First-principles data

Compound	Symmetry	Case	Method	Remark	Valence band maximum below the vacuum level [eV]
InAlPAs (11-20) surface	No. 160	10.3-Å-thick slab	PBEsol	-	5.21
V2MnCoSb2 (11-20) surface	No. 160	8.3-Å-thick slab	HSE06	doubtful	4.62